compound  space group  theory  density of states within about 0.2 eV of the Fermi level [states/eV per atom]
Hf2 In1 Si2  #71  SCAN  0.359